With r²SCAN + a Boltzmann size-effect model, we obtain for CaF2-type Ga2Pt ((110) single crystal, transport along [1-10], fully diffuse surface scattering (p = 0)) (remark: not checked against measurements; its bulk resistivity comes from a calculation that missed its lab check) a thin-film resistivity at 295 K (5 nm thick) of 15.7 μΩ cm, a thin-film resistivity at 295 K (10 nm thick) of 13.3 μΩ cm and a thin-film resistivity at 295 K (20 nm thick) of 12.0 μΩ cm.
With DFT-r2SCAN, we obtain for Ga substituting for Al at the Σ5 (210)[001] symmetric tilt grain boundary in fcc Al (one Ga atom per 0.18 nm² of boundary, pulled along its normal at 0 K with the lateral lattice held, 32-site bicrystal 4.0 Å across at its narrowest with boundaries 15 Å apart, strain counted from the clean bicrystal's length, tension positive) (remark: not fully relaxed) a normal stress (at 15% strain) of 4.9 GPa.
Calculations on a Ru interstitial in Al3YN4 (#8) (ordered alloy) with r²SCAN with HSE06 band edges (remark: a lower state may be missing; less sure for a partly filled d or f shell; the host's gap may be too narrow) yield a transition level above valence band (0/-1) of 2.58 eV, a transition level below conduction band (0/-1) of 1.13 eV, a transition level above valence band (-1/-2) of 2.87 eV and a transition level below conduction band (-1/-2) of 0.84 eV.
Calculations on an O atom (neighbours Zn at 1.92 Å (which has 4 O), Zn at 1.93 Å (5 O), Zn at 1.99 Å (4 O), Zn at 2.07 Å (4 O); 2.49 Å from the defect) at interstitial H (charge 0; as H on metal; nearest metals Zn at 1.7 Å, Zn at 2.4 Å, Ga at 2.6 Å, Zn at 2.9 Å and Ga at 3.0 Å) in amorphous Ga-Zn mixed oxide with a molar Ga-to-Zn ratio of 1:1 with DFT-r2SCAN (remark: a learned potential made the glass; this form is never the stable one in HSE06) yield a net s spin on the atom (in its PAW sphere) of 0.005 electrons and a net p spin on the atom (in its PAW sphere) of 0.114 electrons.
Calculations on a C atom (bonded to 3 H and Al; C-Al 2.00 Å; one of 2 alike) of intact adsorbed AlMe3 on am-InGaZnO4 with a surface OH concentration of 6.9 per nm² (surface concentration Γ = 0.86 nm⁻²) with PBEsol ΔSCF on r²SCAN+rVV10 geometries (remark: not checked against measurements; one small patch, and a learned potential made the glass; the surface is metastable, as it has a lower form; at best metastable, as a reacted form is lower) yield a core-level C 1s binding-energy shift (relative to C bonded to 3 H and Al in gaseous AlMe3) of -1.65 eV.
With DFT-r2SCAN, we obtain for O vacancy in the vicinity of the a-Al2O3/a-ZrO2 interface (distance to interface 1 = 4.2 Å, in a-ZrO2, Zr coordination number 3) (remark: one site in one model; shallow levels aren't counted; a nearby site is lower; a lower state of another sort isn't counted; a lower structure may be missing) a stable charge with the Fermi level at the VBM of amorphous ZrO2 of 2 e and a stable charge with the Fermi level at the CBM of amorphous ZrO2 of -1 e.
With r²SCAN+rVV10, we obtain for the reaction GeH4(g) → GeH3* + H* (dissociative adsorption) at the two atoms of one dimer (bare Si and bare Si) on clean Si(001)-(2×1) surface with a nearby C atom in the nearest equivalent top site without a bond to the reaction site (surface supercell of 2.36 nm²) (remark: this method missed its lab check on barriers) an activation barrier (from the adsorbed state) of 0.27 eV, a transition-state energy (relative to the separated reactants) of -0.17 eV and a reverse barrier of 2.27 eV.
Calculations on an isolated pair of neutral Mg and Se atoms (lowest electronic state found, relative to the separate atoms) with scalar-relativistic LDA (remark: not checked against measurements) yield an interaction energy (1.8 Å apart) of -0.407 eV, an interaction energy (2 Å apart) of -2.182 eV and an interaction energy (2.2 Å apart) of -2.670 eV.